Relaxed structures from a DFT study of an adlayer of atomic N on Al/Cu-terminated θ-CuAl2(101)

They can include metastable forms and reference structures, such as a clean host or a free molecule. Learned potentials proposed many of the starting structures, and made any amorphous part.

A slab (Al48Cu24N16), relaxed in rev-vdW-DF2 with the first 30 atoms held:
88
Lattice="12.0884 0 0 -3.0221 11.6434 0 0 0 22.5" pbc="T T F"
Al 3.979 2.763 6
Al 10.023 2.763 6
Al 0.957 6.644 6
Al 7.001 6.644 6
Al -2.065 10.525 6
Al 3.979 10.525 6
Cu 0 1.254 6.348
Cu 6.044 1.254 6.348
Cu 3.022 5.135 6.348
Cu 9.066 5.135 6.348
Cu 0 9.016 6.348
Cu 6.044 9.016 6.348
Al 0.957 3.626 6.696
Al 7.001 3.626 6.696
Al 3.979 7.507 6.696
Al 10.023 7.507 6.696
Al 0.957 11.388 6.696
Al 7.001 11.388 6.696
Al 2.065 1.235 7.896
Al 8.11 1.235 7.896
Al -0.957 5.116 7.896
Al 5.088 5.116 7.896
Al 2.065 8.997 7.896
Al 8.11 8.997 7.896
Cu 3.022 3.607 8.244
Cu 9.066 3.607 8.244
Cu 0 7.488 8.244
Cu 6.044 7.488 8.244
Cu 3.022 11.369 8.244
Cu 9.066 11.369 8.244
Al 4.896 1.959 8.487
Al 11.086 2.091 8.513
Al 4.883 9.754 8.482
Al -0.967 9.904 8.519
Al 2.006 5.968 8.568
Al 8.27 6.052 8.698
Al 6.911 3.694 9.505
Al 1.002 3.503 9.604
Al 3.947 7.463 9.59
Al 6.829 11.231 9.647
Al 0.946 11.308 9.681
Al -1.806 7.678 9.905
Cu -0.046 5.71 9.997
Cu 9.129 1.922 10.056
Cu 6.073 5.91 10.105
Cu 2.88 9.695 10.226
Cu 9.155 9.863 10.239
Cu 3.041 2.148 10.344
Al 0.694 0.773 10.376
Al 6.857 0.48 10.632
Al 3.944 4.638 10.623
Al 7.179 8.236 10.606
N 6.709 2.411 10.853
Al 9.89 4.816 10.954
Al 1.203 7.88 10.986
N 6.726 10.022 11.167
N -0.644 8.175 11.367
N 9.515 3.14 11.699
Cu 0.091 4.248 11.829
Al 4.945 9.85 11.751
Al 5.083 2.054 11.864
N 6.658 6.939 11.902
Cu 3.023 0.468 11.969
N -0.052 1.051 12.095
Al 7.779 2.937 12.323
N 3.828 5.391 12.414
N 9.563 6.079 12.433
Al -0.674 6.598 12.418
Al 4.857 7 12.355
Al -1.034 9.691 12.378
N 6.017 0.505 12.502
Cu 9.07 7.949 12.487
N 9.251 9.799 12.473
Al 2.038 10.555 12.472
Al 7.851 10.962 12.508
Al 10.435 1.838 12.552
Al 1.421 2.127 12.562
Al 7.768 5.743 12.77
N 1.169 6.867 12.813
Al 2.096 5.283 13.021
N 4.344 8.641 12.984
Cu 7.825 0.451 13.126
Cu 5.303 4.363 13.058
N 0.329 10.617 13.066
Cu 2.549 8.148 13.152
N 1.206 3.738 13.294
N 9.64 0.426 13.354
N 7.112 4.187 13.405

A slab (Al48Cu24N16), relaxed in rev-vdW-DF2 with the first 30 atoms held:
88
Lattice="12.0884 0 0 -3.0221 11.6434 0 0 0 22.5" pbc="T T F"
Al 3.979 2.763 6
Al 10.023 2.763 6
Al 0.957 6.644 6
Al 7.001 6.644 6
Al -2.065 10.525 6
Al 3.979 10.525 6
Cu 0 1.254 6.348
Cu 6.044 1.254 6.348
Cu 3.022 5.135 6.348
Cu 9.066 5.135 6.348
Cu 0 9.016 6.348
Cu 6.044 9.016 6.348
Al 0.957 3.626 6.696
Al 7.001 3.626 6.696
Al 3.979 7.507 6.696
Al 10.023 7.507 6.696
Al 0.957 11.388 6.696
Al 7.001 11.388 6.696
Al 2.065 1.235 7.896
Al 8.11 1.235 7.896
Al -0.957 5.116 7.896
Al 5.088 5.116 7.896
Al 2.065 8.997 7.896
Al 8.11 8.997 7.896
Cu 3.022 3.607 8.244
Cu 9.066 3.607 8.244
Cu 0 7.488 8.244
Cu 6.044 7.488 8.244
Cu 3.022 11.369 8.244
Cu 9.066 11.369 8.244
Al 4.914 9.779 8.45
Al 4.949 1.986 8.457
Al 11.126 2.09 8.513
Al -1.002 9.866 8.476
Al 2.022 5.986 8.565
Al 8.264 6.005 8.699
Al 0.989 3.513 9.613
Al 6.877 3.6 9.593
Al 3.956 7.5 9.596
Al 0.903 11.308 9.609
Al 6.821 11.2 9.711
Al -1.821 7.659 9.896
Cu -0.013 5.713 10.012
Cu 9.197 1.902 10.056
Cu 6.094 5.876 10.08
Cu 3.137 2.156 10.231
Cu 2.845 9.741 10.171
Cu 9.076 9.867 10.187
Al 0.85 0.708 10.465
Al 3.885 4.767 10.569
Al 7.169 8.141 10.553
Al 6.832 0.523 10.698
Al 1.19 7.958 10.942
Al 10.001 4.748 10.997
N 6.637 2.425 11.064
N 6.572 9.862 11.142
N -0.658 8.231 11.357
Al 4.772 9.672 11.628
N 9.627 3.063 11.728
Cu 3.04 0.228 11.851
Cu 0.219 4.272 11.9
N 6.725 6.858 11.888
N 0.379 1.552 12.056
Al -1.123 9.89 12.052
Al 5.271 2.025 12.349
N 3.47 2.076 12.288
Al 10.694 1.743 12.44
Al 7.919 2.911 12.392
N 3.914 5.384 12.416
N 9.647 6.067 12.425
Al -0.61 6.649 12.405
Al 4.952 6.972 12.404
Cu 9.107 7.94 12.445
Al 2.001 10.573 12.422
N 9.188 9.81 12.469
Al 7.554 10.554 12.583
N 6.13 0.407 12.695
N 1.229 7.007 12.725
Al 1.773 2.465 12.825
Al 7.859 5.718 12.787
N 4.439 8.586 13.049
Cu 7.982 0.387 13.118
Al 2.188 5.47 13.071
Cu 2.589 8.274 13.146
Cu 5.405 4.443 13.158
N 9.831 0.393 13.278
N 1.244 4.025 13.512
N 7.213 4.167 13.465

A slab (Al48Cu24N16), relaxed in rev-vdW-DF2 with the first 30 atoms held:
88
Lattice="12.0884 0 0 -3.0221 11.6434 0 0 0 22.5" pbc="T T F"
Al 3.979 2.763 6
Al 10.023 2.763 6
Al 0.957 6.644 6
Al 7.001 6.644 6
Al -2.065 10.525 6
Al 3.979 10.525 6
Cu 0 1.254 6.348
Cu 6.044 1.254 6.348
Cu 3.022 5.135 6.348
Cu 9.066 5.135 6.348
Cu 0 9.016 6.348
Cu 6.044 9.016 6.348
Al 0.957 3.626 6.696
Al 7.001 3.626 6.696
Al 3.979 7.507 6.696
Al 10.023 7.507 6.696
Al 0.957 11.388 6.696
Al 7.001 11.388 6.696
Al 2.065 1.235 7.896
Al 8.11 1.235 7.896
Al -0.957 5.116 7.896
Al 5.088 5.116 7.896
Al 2.065 8.997 7.896
Al 8.11 8.997 7.896
Cu 3.022 3.607 8.244
Cu 9.066 3.607 8.244
Cu 0 7.488 8.244
Cu 6.044 7.488 8.244
Cu 3.022 11.369 8.244
Cu 9.066 11.369 8.244
Al 4.923 1.985 8.48
Al 11.113 2.103 8.516
Al 4.881 9.759 8.463
Al -0.978 9.899 8.517
Al 2.016 5.975 8.573
Al 8.278 6.038 8.7
Al 6.936 3.678 9.527
Al 1.024 3.513 9.618
Al 3.953 7.466 9.601
Al 6.825 11.191 9.683
Al 0.921 11.345 9.654
Al -1.825 7.672 9.897
Cu -0.041 5.703 10.003
Cu 9.166 1.901 10.06
Cu 6.077 5.888 10.094
Cu 2.81 9.7 10.195
Cu 9.137 9.887 10.243
Cu 3.103 2.179 10.336
Al 0.756 0.771 10.407
Al 6.87 0.465 10.616
Al 3.969 4.634 10.64
Al 7.17 8.153 10.56
N 6.754 2.387 10.869
Al 9.943 4.733 10.998
Al 1.162 7.93 10.983
N 6.596 9.881 11.139
N -0.692 8.197 11.374
Al 4.794 9.685 11.63
N 9.577 3.056 11.751
Cu 3.029 0.476 11.943
Al 5.125 2.041 11.874
Cu 0.147 4.276 11.876
N 6.706 6.884 11.911
N 0.154 1.3 12.068
Al 7.837 2.868 12.35
N 3.881 5.4 12.423
N 9.59 6.045 12.433
Al -0.666 6.609 12.411
Al 4.926 6.974 12.416
Al -1.096 9.718 12.377
N 6.039 0.471 12.495
Al 10.543 1.709 12.513
Cu 9.045 7.919 12.453
N 9.181 9.797 12.462
Al 2.005 10.554 12.465
Al 1.603 2.298 12.557
Al 7.58 10.621 12.574
Al 7.805 5.679 12.773
N 1.181 6.934 12.772
Al 2.152 5.385 13.034
N 4.392 8.6 13.039
N 0.292 10.625 13.049
Cu 7.856 0.38 13.083
Cu 5.336 4.332 13.068
Cu 2.579 8.169 13.164
N 9.687 0.344 13.33
N 1.292 3.856 13.361
N 7.145 4.127 13.411

A slab (Al48Cu24N17), relaxed in rev-vdW-DF2 with the first 30 atoms held:
89
Lattice="12.0884 0 0 -3.0221 11.6434 0 0 0 22.5" pbc="T T F"
Al 3.979 2.763 6
Al 10.023 2.763 6
Al 0.957 6.644 6
Al 7.001 6.644 6
Al -2.065 10.525 6
Al 3.979 10.525 6
Cu 0 1.254 6.348
Cu 6.044 1.254 6.348
Cu 3.022 5.135 6.348
Cu 9.066 5.135 6.348
Cu 0 9.016 6.348
Cu 6.044 9.016 6.348
Al 0.957 3.626 6.696
Al 7.001 3.626 6.696
Al 3.979 7.507 6.696
Al 10.023 7.507 6.696
Al 0.957 11.388 6.696
Al 7.001 11.388 6.696
Al 2.065 1.235 7.896
Al 8.11 1.235 7.896
Al -0.957 5.116 7.896
Al 5.088 5.116 7.896
Al 2.065 8.997 7.896
Al 8.11 8.997 7.896
Cu 3.022 3.607 8.244
Cu 9.066 3.607 8.244
Cu 0 7.488 8.244
Cu 6.044 7.488 8.244
Cu 3.022 11.369 8.244
Cu 9.066 11.369 8.244
Al 5.013 2.027 8.435
Al 11.136 2.128 8.493
Al 4.874 9.748 8.462
Al -1.003 9.861 8.487
Al 2.063 5.991 8.585
Al 8.23 5.998 8.743
Al 0.995 3.569 9.572
Al 6.889 3.644 9.621
Al 0.946 11.28 9.566
Al 3.96 7.473 9.667
Al 6.856 11.211 9.683
Cu 0.016 5.76 10.006
Al -1.784 7.686 9.954
Cu 9.243 1.905 10.065
Cu 3.092 2.02 10.051
Cu 5.951 5.858 10.162
Cu 2.833 9.747 10.214
Cu 9.163 9.922 10.262
Al 0.756 0.842 10.401
Al 7.171 8.12 10.541
Al 6.847 0.524 10.69
Al 10.08 4.77 11.016
Al 1.225 7.985 11.021
N 6.752 2.436 11.069
N 6.611 9.866 11.1
Al 4.073 4.451 11.162
N -0.632 8.246 11.415
Cu 2.926 0.308 11.64
Al 4.804 9.718 11.593
N 9.728 3.077 11.729
Cu 0.327 4.37 11.907
N 3.66 2.691 11.963
N 6.792 6.906 11.969
N 0.496 1.589 12.087
Al 5.358 2.083 12.314
Al 8.027 2.907 12.403
N 9.695 6.087 12.436
Cu 9.085 7.959 12.409
Al -1.061 9.76 12.422
Al 10.803 1.782 12.483
Al -0.563 6.662 12.45
N 9.212 9.847 12.45
Al 1.99 10.617 12.54
Al 5.047 7.068 12.56
Al 7.571 10.576 12.551
N 6.125 0.441 12.682
Al 1.926 2.578 12.708
N 4.025 5.517 12.792
Al 7.922 5.71 12.803
N 1.266 7.068 12.839
Cu 8.005 0.407 13.1
N 4.496 8.718 13.082
N 0.268 10.774 13.081
N 9.864 0.427 13.241
Cu 2.675 8.299 13.196
Al 2.247 5.568 13.274
Cu 5.536 4.501 13.427
N 1.328 4.06 13.513
N 7.341 4.145 13.511
